DFT results

DFT (r2SCAN) gives hexagonal Ga2CoTi6 in #189 a rigidity modulus of 64.9 GPa, a tensile modulus of 166 GPa, a lateral contraction ratio ν of 0.28, a density ρ of 5.65 g/cc, a modulus of hydrostatic compression of 127 GPa and a universal anisotropy index A^U of 0.07.
DFT (r2SCAN) predicts that orthorhombic PdTiSi in #62 has a rigidity modulus of 94.3 GPa, a tensile modulus of 241 GPa, a lateral contraction ratio ν of 0.28, a density ρ of 6.87 g/cc, a modulus of hydrostatic compression of 179 GPa and a universal anisotropy index A^U of 0.27.
DFT (r2SCAN) predicts that ZrP2S6 in P42/m has a rigidity modulus of 14.6 GPa, a tensile modulus of 36.8 GPa, a lateral contraction ratio ν of 0.26, a density ρ of 2.60 g/cc, a modulus of hydrostatic compression of 22.9 GPa and a universal anisotropy index A^U of 2.2.
DFT (r2SCAN) predicts that hexagonal Al3In2PdY3 in #189 has a rigidity modulus of 58.1 GPa, a tensile modulus of 142 GPa, a lateral contraction ratio ν of 0.22, a density ρ of 5.76 g/cc, a modulus of hydrostatic compression of 83.7 GPa and a universal anisotropy index A^U of 0.30.
DFT (r2SCAN) predicts that hexagonal CrHfP in #189 has a rigidity modulus of 111 GPa, a tensile modulus of 273 GPa, a lateral contraction ratio ν of 0.23, a density ρ of 9.81 g/cc, a modulus of hydrostatic compression of 166 GPa and a universal anisotropy index A^U of 0.13.
DFT (r2SCAN) gives tetragonal ZnAu4Mg3 in #123 a rigidity modulus of 29.7 GPa, a tensile modulus of 81.0 GPa, a lateral contraction ratio ν of 0.37, a density ρ of 11.3 g/cc, a modulus of hydrostatic compression of 100 GPa and a universal anisotropy index A^U of 3.9.
r²SCAN+rVV10 gives monoclinic C16H12K2O6 in #14 a rigidity modulus of 9.7 GPa, a tensile modulus of 25.5 GPa, a lateral contraction ratio ν of 0.32, a density ρ of 1.67 g/cc, a modulus of hydrostatic compression of 17.6 GPa and a universal anisotropy index A^U of 4.6.
r²SCAN+rVV10 predicts that Y2SeS2 in Immm has a rigidity modulus of 28.1 GPa, a tensile modulus of 72.2 GPa, a lateral contraction ratio ν of 0.29, a density ρ of 3.91 g/cc, a modulus of hydrostatic compression of 53.1 GPa and a universal anisotropy index A^U of 2.0.
DFT (r2SCAN) gives hexagonal Sn2In3RhLa3 in #189 a rigidity modulus of 41.1 GPa, a tensile modulus of 101 GPa, a lateral contraction ratio ν of 0.23, a density ρ of 7.57 g/cc, a modulus of hydrostatic compression of 63.4 GPa and a universal anisotropy index A^U of 0.31.
DFT (r2SCAN) predicts that rhombohedral NiCo in #166 has a rigidity modulus of 99.7 GPa, a tensile modulus of 261 GPa, a lateral contraction ratio ν of 0.31, a density ρ of 9.22 g/cc, a modulus of hydrostatic compression of 224 GPa and a universal anisotropy index A^U of 1.6. Experimentally, NiCo (fcc, Fm-3m) has a shear modulus of 69.6 GPa and a Young's modulus of 183.4 GPa (tensile test).
DFT (r2SCAN) predicts that tetragonal Mn6Ge2CN in #115 has a rigidity modulus of 63.5 GPa, a tensile modulus of 159 GPa, a lateral contraction ratio ν of 0.25, a density ρ of 6.47 g/cc, a modulus of hydrostatic compression of 105 GPa and a universal anisotropy index A^U of 0.56.
DFT (r2SCAN) predicts that K5ReO6 in C2/m has a rigidity modulus of 25.0 GPa, a tensile modulus of 63.1 GPa, a lateral contraction ratio ν of 0.26, a density ρ of 4.00 g/cc, a modulus of hydrostatic compression of 43.8 GPa and a universal anisotropy index A^U of 1.1.
DFT (r2SCAN) predicts that CrCo7 in P-6m2 has a rigidity modulus of 102 GPa, a tensile modulus of 261 GPa, a lateral contraction ratio ν of 0.28, a density ρ of 8.88 g/cc, a modulus of hydrostatic compression of 199 GPa and a universal anisotropy index A^U of 0.17.
DFT (r2SCAN) gives tetragonal Al5Y4La in #123 a rigidity modulus of 36.4 GPa, a tensile modulus of 91.5 GPa, a lateral contraction ratio ν of 0.26, a density ρ of 4.32 g/cc, a modulus of hydrostatic compression of 62.4 GPa and a universal anisotropy index A^U of 3.3.
DFT (r2SCAN) gives Zr3O2 in R-3c a rigidity modulus of 109 GPa, a tensile modulus of 274 GPa, a lateral contraction ratio ν of 0.26, a density ρ of 7.06 g/cc, a modulus of hydrostatic compression of 189 GPa and a universal anisotropy index A^U of 0.27.
DFT (r2SCAN) predicts that Sc6C3S2 in C2/m has a rigidity modulus of 80.3 GPa, a tensile modulus of 194 GPa, a lateral contraction ratio ν of 0.21, a density ρ of 3.43 g/cc, a modulus of hydrostatic compression of 109 GPa and a universal anisotropy index A^U of 0.08.
DFT (r2SCAN) gives hexagonal GaZnFe4C2 in #187 a rigidity modulus of 104 GPa, a tensile modulus of 264 GPa, a lateral contraction ratio ν of 0.26, a density ρ of 7.56 g/cc, a modulus of hydrostatic compression of 187 GPa and a universal anisotropy index A^U of 0.05.
r²SCAN+rVV10 gives monoclinic C12H10N2PtS2 in #15 a rigidity modulus of 4.7 GPa, a tensile modulus of 12.5 GPa, a lateral contraction ratio ν of 0.33, a density ρ of 2.51 g/cc, a modulus of hydrostatic compression of 11.5 GPa and a universal anisotropy index A^U of 4.1.
r²SCAN+U gives monoclinic KVS2O8 in #12 a rigidity modulus of 24.8 GPa, a tensile modulus of 61.3 GPa, a lateral contraction ratio ν of 0.24, a density ρ of 2.82 g/cc, a modulus of hydrostatic compression of 31.5 GPa and a universal anisotropy index A^U of 1.5.
r²SCAN+rVV10 predicts that monoclinic GaPSe4 in #14 has a rigidity modulus of 7.9 GPa, a tensile modulus of 20.6 GPa, a lateral contraction ratio ν of 0.30, a density ρ of 4.36 g/cc, a modulus of hydrostatic compression of 16.0 GPa and a universal anisotropy index A^U of 11.
DFT (r2SCAN) predicts that tetragonal AlSbO4 in #109 has a rigidity modulus of 131 GPa, a tensile modulus of 328 GPa, a lateral contraction ratio ν of 0.25, a density ρ of 5.76 g/cc, a modulus of hydrostatic compression of 219 GPa and a universal anisotropy index A^U of 0.96.
DFT (r2SCAN) gives Ag2Ga2SeS3 in C2 a rigidity modulus of 18.9 GPa, a tensile modulus of 51.7 GPa, a lateral contraction ratio ν of 0.37, a density ρ of 4.94 g/cc, a modulus of hydrostatic compression of 64.5 GPa and a universal anisotropy index A^U of 0.75.
r²SCAN+U+rVV10 predicts that MnSn2(BO3)2 in C2/m has a rigidity modulus of 19.5 GPa, a tensile modulus of 49.7 GPa, a lateral contraction ratio ν of 0.27, a density ρ of 4.71 g/cc, a modulus of hydrostatic compression of 32.3 GPa and a universal anisotropy index A^U of 2.6.
DFT (r2SCAN) gives tetragonal Rh2NiY3 in #123 a rigidity modulus of 36.9 GPa, a tensile modulus of 99.2 GPa, a lateral contraction ratio ν of 0.34, a density ρ of 7.47 g/cc, a modulus of hydrostatic compression of 106 GPa and a universal anisotropy index A^U of 0.01.